DFT results

Compound; System; Method; Remark; Result
amorphous HfO2 with 6.7 OH per 100 Å² of surface; "reaction [C2H2N3]* + Hf(NMe2)4 → NMe2* + [C2H2N3]Hf(NMe2)3* (Hf(NMe2)4 = tetrakis(dimethylamido)hafnium) at a full inhibitor layer of 1,2,4-triazole (bound by triazole + OH* → C2H2N3* + H2O; 4.2 per nm²), less one molecule per cell,, 1.19 nm² cell"; rev-vdW-DF2//r2SCAN+rVV10; "not checked against measurements; from a constrained structure, not a true saddle; one patch of a glass that a learned potential made"; "saddle-point energy relative to the isolated reactants 0.24 eV; reaction barrier from the adsorbed state 1.26 eV"
non-crystalline Si3N4 with 4.3 surface NH2 and 4.3 surface NH per square nanometer; "reaction N-H* + Ru(EtCp)(dmpd) → N-Ru(dmpd)* + EtCpH (Ru(EtCp)(dmpd) = (2,4-dimethylpentadienyl)(ethylcyclopentadienyl)ruthenium) at a full inhibitor layer of acetic acid (bound by AcOH + NH2* → C2H3O2* + NH3; 4.3 per nm²), 1.16 nm² cell"; r2SCAN+rVV10; "not checked against measurements; a spectator ligand has slipped on or left its metal; its edge-sharing tetrahedra may be unusually reactive; one patch of a glass that a learned potential made; the slab has a lower form"; "saddle-point energy relative to the isolated reactants 2.49 eV; reaction barrier from the adsorbed state 3.45 eV; inhibitor-induced shift in transition-state energy (inhibited minus uninhibited surface, each at its best site) 1.40 eV; ΔEr for forming the adsorbed products from the non-interacting reactants 2.45 eV"
amorphous SiO2 with 4.1 OH per 100 Å² of surface; "reaction O-[C4H12NSi]* + HfCl4 → O-HfCl3* + [C4H12NSi]Cl at a full inhibitor layer of bis(dimethylamino)dimethylsilane (bound by SiMe2(NMe2)2 + H* → SiC4H12N* + C2H7N; 2.1 per nm²), less one molecule per cell,, 1.45 nm² cell"; HSE06-D3(BJ)//r2SCAN+rVV10; "not checked against measurements; one patch of a glass that a learned potential made; the reference layer relaxed to a lower form; the slab has a lower form"; "saddle-point energy relative to the isolated reactants 0.62 eV; reaction barrier from the adsorbed state 1.82 eV; ΔEr for forming the adsorbed products from the non-interacting reactants -0.40 eV; ΔE_rxn (separated reactants → separated products) -0.12 eV"
bare TiN(100); "reaction [C4H7O]* + Mo(cht)(CO)3 → [C4H7O]Mo(cht)(CO)2* + CO (Mo(cht)(CO)3 = tricarbonyl(cycloheptatriene)molybdenum) at a full inhibitor layer of butanal (bound by butanal → C4H7O* + ½ H2; 5.6 per nm²), 1.78 nm² cell"; optB88-vdW//r2SCAN+rVV10; "not checked against measurements; a spectator ligand has slipped on or left its metal"; "saddle-point energy relative to the isolated reactants 2.29 eV; ΔEr for forming the adsorbed products from the non-interacting reactants 1.85 eV; ΔE_rxn (separated reactants → separated products) 1.92 eV"
bare Ru(0001); "reaction HfCpCl3 → Hf(C5H5)Cl2* + Cl* (HfCpCl3 = trichloro(cyclopentadienyl)hafnium) at a full inhibitor layer of (dimethylamino)trimethylsilane (bound by SiMe3(NMe2) → SiC5H14N* + ½ H2; 1.9 per nm²), less one molecule per cell,, 1.57 nm² cell"; rev-vdW-DF2//r2SCAN+rVV10; "not checked against measurements; an unconfirmed saddle"; "saddle-point energy relative to the isolated reactants -2.22 eV; reaction barrier from the adsorbed state 0.16 eV; inhibitor-induced shift in transition-state energy (inhibited minus uninhibited surface, each at its best site) 0.17 eV"
sp²-bonded amorphous BN; reaction B-N + HF → B-F + H-N of one molecule with one B-N bond, at one 1.46 Å bond picked for a low transition state, with the attacked B bonded to 3 N, and the leaving N to 3 B at angles of 95° and 139° to the bond; r2SCAN+rVV10; "barely checked against measurements; the glass is a bond-switching model; probably about 0.2 eV too low, to judge by coupled cluster on molecules; the highest of 2 saddles"; relative TS energy ΔETS (w.r.t. the gas-phase reactant and guest-free glass) -0.64 eV
amorphous CaMgSi2O6; reaction Mg-O + H2O → Mg-OH + H-O of one molecule with one Mg-O bond, lowest found in a search over such bonds; PBE0-D3(BJ) on r2SCAN+rVV10 geometries; "barely checked against measurements; a learned potential made the glass; probably about 0.2 eV too low, to judge by coupled cluster on molecules; the search is unsure in glasses with a metal; the molecule may have easier ways to react; the attacked bond doesn't fully break; includes a lasting rearrangement of the glass"; relative TS energy ΔETS (w.r.t. the gas-phase reactant and guest-free glass) -0.83 eV
bare W(110) surface; "reaction Mo(C6H6)2 → C12H11Mo* + H* (by C-H scission) at a full inhibitor layer of bis(dimethylamino)dimethylsilane (bound by SiMe2(NMe2)2 → SiC4H12N* + C2H6N*; 1.3 per nm²), 1.48 nm² cell"; optB88-vdW//r2SCAN+rVV10; "not checked against measurements; a structure isn't fully relaxed; the inhibitors move aside, over an unknown barrier"; "saddle-point energy relative to the isolated reactants 0.52 eV; inhibitor-induced shift in transition-state energy (inhibited minus uninhibited surface, each at its best site) 3.39 eV; ΔEr for forming the adsorbed products from the non-interacting reactants -0.07 eV"
amorphous Al2O3 with 7.2 OH per 100 Å² of surface; "reaction [C4H10O3P]* + Mo(PhEt)2 → [C4H10O3P]Mo(PhEt)* + PhEt (Mo(PhEt)2 = bis(ethylbenzene)molybdenum) at a full inhibitor layer of butylphosphonic acid (bound by BuPO3H2 + OH* → PC4H10O3* + H2O; 5.4 per nm²), 1.11 nm² cell"; optB88-vdW//r2SCAN+rVV10; "not checked against measurements; from a constrained structure, not a true saddle; one patch of a glass that a learned potential made; the constraint may raise the top; the reference layer relaxed to a lower form; the slab has a lower form"; saddle-point energy relative to the isolated reactants 2.87 eV
OH-terminated disordered RuO2 layer on Ru(0001) at 3.8 OH/nm², modelling native ruthenium oxide; "reaction [C2H3O2]* + HfCl4 → Cl* + [C2H3O2]HfCl3* at a full inhibitor layer of acetic acid (bound by AcOH + OH* → C2H3O2* + H2O; 3.8 per nm²), 1.57 nm² cell"; optB88-vdW//r2SCAN+rVV10; "not checked against measurements; from a constrained structure, not a true saddle; its electronic state is in doubt; one patch of a glass that a learned potential made"; "saddle-point energy relative to the isolated reactants 0.11 eV; reaction barrier from the adsorbed state 1.99 eV"
bare C54-TiSi2(001); reaction HfCp2Cl2 → Hf(C5H5)2Cl* + Cl* (HfCp2Cl2 = dichlorobis(cyclopentadienyl)hafnium), 1.57 nm² cell; rev-vdW-DF2//r2SCAN+rVV10; "r2SCAN+rVV10 missed its lab check on barriers; the slab has a lower form"; saddle-point energy relative to the isolated reactants -1.77 eV
bare Pt(111); "reaction [C4H9S]* + MoO2Cl2 → Cl* + [C4H9S]MoO2Cl at a full inhibitor layer of butanethiol (bound by BuSH → C4H9S* + ½ H2; 5.4 per nm²), less one molecule per cell,, 1.67 nm² cell"; r2SCAN+rVV10; "not checked against measurements; from a constrained structure, not a true saddle; the products lie above the transition state; the top may be a constrained point on the way into the layer"; saddle-point energy relative to the isolated reactants -0.21 eV
organosilicate glass (SiCOH) with one methyl group to each Si (modelled as Si22C22O33H66); reaction Si-CH3 + NH3 → Si-NH2 + CH4 of one molecule with one Si-CH3 bond, at one 1.84 Å bond picked for a low product, with the attacked Si bonded to 3 O and 1 C, and the leaving C to 3 H and 1 Si at angles of 110°, 112° and 112° to the bond; r2SCAN on r2SCAN+rVV10 geometries; "barely checked against measurements; the glass is a bond-switching model; probably about 0.2 eV too low, to judge by coupled cluster on molecules"; "relative TS energy ΔETS (w.r.t. the gas-phase reactant and guest-free glass) 2.64 eV; barrier height from the molecule's lowest-energy configuration adjacent to the bond 2.74 eV"
bare Mo(110) surface; "reaction Hf(NMe2)4 → C8H23HfN4* + H* (by C-H scission; Hf(NMe2)4 = tetrakis(dimethylamido)hafnium) at a full inhibitor layer of ethanol (bound by EtOH → C2H5O* + ½ H2; 5.9 per nm²), less one molecule per cell,, 1.54 nm² cell"; r2SCAN+rVV10; "not checked against measurements; the reference layer relaxed to a lower form"; "saddle-point energy relative to the isolated reactants 0.46 eV; reaction barrier from the adsorbed state 1.12 eV; inhibitor-induced shift in transition-state energy (inhibited minus uninhibited surface, each at its best site) 3.70 eV; ΔEr for forming the adsorbed products from the non-interacting reactants -0.60 eV"
amorphous WO3 with 4.1 OH per nm² (a model of tungsten's native oxide); reaction O-H* + Ru(PhEt)(Et-chd) → O-Ru(PhEt)(Et-chd·H)* (Ru(PhEt)(Et-chd) = (1-ethyl-1,4-cyclohexadiene)(ethylbenzene)ruthenium), 1.46 nm² cell; optB88-vdW//r2SCAN+rVV10; "r2SCAN+rVV10 missed its lab check on barriers; a higher saddle may lie on the way; a lower path may exist; one patch of a glass that a learned potential made"; saddle-point energy relative to the isolated reactants -0.19 eV
bare Cu(111) surface; "reaction Ru(tmm)(CO)3 → Ru(CO)3* + tmm* (Ru(tmm)(CO)3 = tricarbonyl(trimethylenemethane)ruthenium) at a full inhibitor layer of butylamine (bound by BuNH2 → C4H10N* + ½ H2; 6.1 per nm²), 1.48 nm² cell"; r2SCAN+rVV10; "not checked against measurements; a surface atom is drawn up, over an unknown barrier; from a constrained structure, not a true saddle; its electronic state is in doubt"; "saddle-point energy relative to the isolated reactants 3.23 eV; reaction barrier from the adsorbed state 3.54 eV; inhibitor-induced shift in transition-state energy (inhibited minus uninhibited surface, each at its best site) 3.76 eV"
phosphosilicate glass with one P to eight Si (modelled as Si32P4O74); reaction P=O + HF → P(F)-OH of one molecule with one P=O bond, at one 1.45 Å bond picked for a low transition state, with the attacked P bonded to 4 O, and the double bond's O to 1 P; r2SCAN on r2SCAN+rVV10 geometries; "barely checked against measurements; the glass is a bond-switching model; other bonds change too; probably about 0.2 eV too low, to judge by coupled cluster on molecules; the highest of 2 saddles"; "relative TS energy ΔETS (w.r.t. the gas-phase reactant and guest-free glass) 0.12 eV; barrier height from the molecule's lowest-energy configuration adjacent to the bond 0.63 eV"
amorphous TiO2 with 4.1 OH per 100 Å² of surface; "reaction [C4H9S]* + Ru(tmm)(CO)3 → [C4H9S]Ru(tmm)(CO)2* + CO (Ru(tmm)(CO)3 = tricarbonyl(trimethylenemethane)ruthenium) at a full inhibitor layer of butanethiol (bound by BuSH + OH* → C4H9S* + H2O; 2.7 per nm²), less one molecule per cell,, 1.46 nm² cell"; ωB97M-V//r2SCAN+rVV10; "not checked against measurements; from a constrained structure, not a true saddle; one patch of a glass that a learned potential made"; "saddle-point energy relative to the isolated reactants 0.39 eV; reaction barrier from the adsorbed state 1.07 eV"
non-crystalline Si4O5N2; reaction Si-N + H2O → Si-OH + H-N of one molecule with one Si-N bond, at one 1.84 Å bond picked for a low transition state and for a low product, with the attacked Si bonded to 3 O and 1 N, and the leaving N to 3 Si at angles of 110° and 142° to the bond; r2SCAN+rVV10; "barely checked against measurements; a learned potential made the glass; probably about 0.2 eV too low, to judge by coupled cluster on molecules"; "relative TS energy ΔETS (w.r.t. the gas-phase reactant and guest-free glass) 0.01 eV; barrier height from the molecule's lowest-energy configuration adjacent to the bond 0.26 eV"
CH2-bridged OSG (SiCOH) with CH2 at 25% of the bridging sites (modeled as Si32C16O48H32); reaction Si-O + H2O → Si-OH + H-O of one molecule with one Si-O bond, at one 1.64 Å bond picked as typical, with the attacked Si bonded to 2 O and 2 C, and the leaving O to 2 Si at an angle of 131° to the bond; rev-vdW-DF2 on r2SCAN+rVV10 geometries; "barely checked against measurements; the glass is a bond-switching model; probably about 0.2 eV too low, to judge by coupled cluster on molecules; the highest of 2 saddles"; "relative TS energy ΔETS (w.r.t. the gas-phase reactant and guest-free glass) 1.32 eV; barrier height from the molecule's lowest-energy configuration adjacent to the bond 1.84 eV"
bare cubic TaN(100), distorted; "reaction Ru(dmpd)2 → C14H21Ru* + H* (by C-H scission, on the surface's metal atoms; Ru(dmpd)2 = bis(2,4-dimethylpentadienyl)ruthenium), 1.54 nm² cell"; optB88-vdW//r2SCAN+rVV10; "r2SCAN+rVV10 missed its lab check on barriers; its electronic state is in doubt; other bonds change too; the ideal slab's distortion is peculiar to this cell"; saddle-point energy relative to the isolated reactants -3.95 eV
hydroxylated m-ZrO2(-111), bridging OH coverage 4.5 nm⁻²; "reaction O-H* + MoCl5 → O-MoCl4* + HCl at a full inhibitor layer of butanethiol (bound by BuSH + OH* → C4H9S* + H2O; 3.0 per nm²), less one molecule per cell,, 1.33 nm² cell"; rev-vdW-DF2//r2SCAN+rVV10; "not checked against measurements; from a constrained structure, not a true saddle; the true top may be higher"; "saddle-point energy relative to the isolated reactants -0.51 eV; reaction barrier from the adsorbed state 1.53 eV; inhibitor-induced shift in transition-state energy (inhibited minus uninhibited surface, each at its best site) 1.19 eV"
hydroxylated wurtzite ZnO(0001), with 5.6 bridging OH per nm²; "reaction O-ZnEt* + O3 → O-Zn(OOOEt)* (oxidant's insertion; following O-H* + ZnEt2 → O-ZnEt* + C2H6; the grafted Zn is bonded to one O and one OH of the surface), 1.08 nm² cell"; rev-vdW-DF2//r2SCAN+rVV10; "not checked against measurements; one determinant describes ozone poorly; the polar slab has an unscreened field"; "energy of the transition state above the separated reactants -0.91 eV; reverse reaction barrier 1.92 eV"
a-SiOCN containing 11 at.% H (Si40O40N18C10H14 cell); reaction Si-O + NH3 → Si-NH2 + H-O of one molecule with one Si-O bond, at one 1.62 Å bond picked as typical, with the attacked Si bonded to 3 O and 1 N, and the leaving O to 2 Si at an angle of 120° to the bond; PBE0-D3(BJ) on r2SCAN+rVV10 geometries; "barely checked against measurements; the glass is a bond-switching model; probably about 0.2 eV too low, to judge by coupled cluster on molecules; the attacked bond doesn't fully break"; "relative TS energy ΔETS (w.r.t. the gas-phase reactant and guest-free glass) 2.45 eV; barrier height from the molecule's lowest-energy configuration adjacent to the bond 3.06 eV"